a-Al2O3/a-In3GaZn2O8 stack, Al atom (bonded to 4 O at 1.73 to 1.83 Å; 2.4 Å from the defect's centre; 0.8 Å into the amorphous Al2O3 from the interface) at an O vacancy with added H (charge +3; 1.2 Å into the amorphous In3GaZn2O8 from the interface) in a stack by PBEsol ΔSCF on HSE06 geometries (remark: atoms' shifts narrowly missed their lab check; one small model of the interface; includes a wider rearrangement of the stack; atoms move off their sites; the passivant doesn't stay bonded at the defect; the frozen core made Al's shifts 12% off in test molecules) -> Al 2p core-level shift (CLS) referenced to the same atom in the defect-free cell 1.81 eV, Al 2p chemical shift due to initial-state effects, relative to the same atom in the defect-free system 1.70 eV, ΔEB^final(Al 2p), screening term only, vs. the same atom without the defect 0.11 eV
zinc-blende AlAs, S_As center, charge +1, atom: Al with 3 As at 2.44 Å and 1 S at 2.47 Å, 2.5 Å from the defect by r²SCAN ΔSCF (remark: such values missed their lab check, which had only other elements; one k-point can split like atoms by about 0.3 eV) -> change in aluminum 2p binding energy from its perfect-crystal value 0.90 eV, initial-state component of the aluminum 2p XPS chemical shift, referenced to the defect-free host 0.85 eV, final-state relaxation contribution to the Al 2p BE shift from the perfect-lattice value 0.05 eV